Computed values

Y2AsS [R-3m], elements: As and S; r2SCAN meta-GGA; energy of the cheapest swap of As and S: 0.01 eV